DFT-r2SCAN predicts that ordered In0.25Al0.75As in P-43m has a net spin moment of 0.0 μB per atom.

r2SCAN+rVV10 predicts that Cu7Ni2Te12 in P-31m has a net spin moment of 0.0 μB per atom.